DFT results

Calculations on Ga2NP (P3m1) (-1.5% equibiaxial strain in (0001)) with WC yield a near-Fermi-level density of states (DOS, window half-width ≈ 0.2 eV) of 0.088 states/eV per atom.
Calculations on Mg2PtPd (Fm-3m) (+0.5% uniaxial strain along [111]) with PBE yield a near-Fermi-level density of states (DOS, window half-width ≈ 0.2 eV) of 0.372 states/eV per atom, a mean Fermi speed of 7.652 10⁵ m/s, a strain-induced change in total energy of 0.218 meV atom⁻¹ and a uniaxial stress (tension positive) of 0.856 GPa.
With PBE, we obtain for LaIrSi3 (I4mm) a near-Fermi-level density of states (DOS, window half-width ≈ 0.2 eV) of 0.332 states/eV per atom.
Calculations on V2O5 (Cmmm) (in the unit cell of Ta2O5) with PBEsol yield a near-Fermi-level density of states (DOS, window half-width ≈ 0.2 eV) of 0.324 states/eV per atom.
With PBEsol, we obtain for NbVCSn (P3m1) (pressure: 12 GPa) a near-Fermi-level density of states (DOS, window half-width ≈ 0.2 eV) of 0.779 states/eV per atom, a spin polarization ratio near the Fermi energy of -2.35 % and a largest local spin magnetic moment μ_spin of 0.697 μ_B.
Calculations on Al3Ag (P4/mmm) with PBEsol yield a near-Fermi-level density of states (DOS, window half-width ≈ 0.2 eV) of 0.357 states/eV per atom.
Calculations on Cr2SbTe (P-6m2) with PBEsol yield a near-Fermi-level density of states (DOS, window half-width ≈ 0.2 eV) of 0.627 states/eV per atom, a mean Fermi speed of 3.900 10⁵ m/s, a spin polarization ratio near the Fermi energy of 27.11 % and a largest local spin magnetic moment μ_spin of 2.888 μ_B.
With LDA, we obtain for CoFeCa2O6 (Fm-3m) (in the unit cell of Sr2FeCoO6) a near-Fermi-level density of states (DOS, window half-width ≈ 0.2 eV) of 0.407 states/eV per atom, a spin polarization ratio near the Fermi energy of -61.00 % and a largest local spin magnetic moment μ_spin of 2.571 μ_B.
With r²SCAN, we obtain for V2Ti3C2N3 (R3m) a near-Fermi-level density of states (DOS, window half-width ≈ 0.2 eV) of 0.440 states/eV per atom.
With PBE, we obtain for Pd4GeSi (C2/m) a near-Fermi-level density of states (DOS, window half-width ≈ 0.2 eV) of 0.340 states/eV per atom.
Calculations on NiAl2 (Immm) (+3.6% shear strain between [010] and [001]) with PW91 yield a near-Fermi-level density of states (DOS, window half-width ≈ 0.2 eV) of 0.272 states/eV per atom and a mean Fermi speed of 7.628 10⁵ m/s.
Calculations on AgIn (P-3m1) (+3% biaxial strain in the (0001) plane, other dimensions held) with PBE (remark: doubtful: the k-mesh, or the interpolation on it, may be too coarse) yield a near-Fermi-level density of states (DOS, window half-width ≈ 0.2 eV) of 0.407 states/eV per atom and a mean Fermi speed of 8.749 10⁵ m/s.
With r²SCAN, we obtain for β-tin Si (I4_1/amd) a near-Fermi-level density of states (DOS, window half-width ≈ 0.2 eV) of 0.337 states/eV per atom, a mean Fermi speed of 13.11 10⁵ m/s and a relative energy E_rel (reference: R-3 structure) of 235.8 meV atom⁻¹.
Calculations on NiCoSi (F-43m) with r²SCAN yield a near-Fermi-level density of states (DOS, window half-width ≈ 0.2 eV) of 1.156 states/eV per atom, a mean Fermi speed of 2.660 10⁵ m/s, a spin polarization ratio near the Fermi energy of -63.22 % and a largest local spin magnetic moment μ_spin of 1.661 μ_B.
Calculations on MoW3 (R-3m) (+3.6% equibiaxial strain in (11-20)) with r²SCAN yield a near-Fermi-level density of states (DOS, window half-width ≈ 0.2 eV) of 0.456 states/eV per atom, a mean Fermi speed of 7.567 10⁵ m/s, a strain-induced change in total energy of 62.10 meV atom⁻¹ and an average in-plane stress (tensile positive) of 16.19 GPa.
Calculations on VGaPb2O6 (P4/mmm) with PBEsol (remark: doubtful: the k-mesh, or the interpolation on it, may be too coarse) yield a near-Fermi-level density of states (DOS, window half-width ≈ 0.2 eV) of 0.062 states/eV per atom.
With LDA, we obtain for fluorite-type Al2Au (pressure: 16 GPa) a near-Fermi-level density of states (DOS, window half-width ≈ 0.2 eV) of 0.286 states/eV per atom and a mean Fermi speed of 10.96 10⁵ m/s.
With r²SCAN, we obtain for L12 PdCu3 (Pm-3m) a near-Fermi-level density of states (DOS, window half-width ≈ 0.2 eV) of 0.349 states/eV per atom and a mean Fermi speed of 6.799 10⁵ m/s.
With SCAN, we obtain for WP2 (C2/m) (-1.2% uniaxial strain along [001]) a near-Fermi-level density of states (DOS, window half-width ≈ 0.2 eV) of 0.275 states/eV per atom.
With AM05, we obtain for LaTe (P6_3mc) a near-Fermi-level density of states (DOS, window half-width ≈ 0.2 eV) of 2.026 states/eV per atom and a mean Fermi speed of 1.560 10⁵ m/s.
With optB88-vdW, we obtain for ilmenite BiAgO3 (remark: doubtful) a near-Fermi-level density of states (DOS, window half-width ≈ 0.2 eV) of 0.364 states/eV per atom.
Calculations on a freestanding sheet of TiZrHfSe6 (biaxial in-plane strain ε = -1.2%) with PBEsol (remark: doubtful) yield a near-Fermi-level density of states (DOS, window half-width ≈ 0.2 eV) of 0.166 states/eV per atom.
Calculations on AlRu6Mn (P4/mmm) (in the unit cell of MnNi6Al) with PBEsol yield a near-Fermi-level density of states (DOS, window half-width ≈ 0.2 eV) of 1.000 states/eV per atom, a spin polarization ratio near the Fermi energy of 1.13 % and a largest local spin magnetic moment μ_spin of 0.664 μ_B.
Calculations on NiCo2Rh (Pmm2) (-1.2% axial strain in the [010] direction) with PBEsol yield a near-Fermi-level density of states (DOS, window half-width ≈ 0.2 eV) of 1.029 states/eV per atom, a spin polarization ratio near the Fermi energy of -37.68 % and a largest local spin magnetic moment μ_spin of 1.872 μ_B.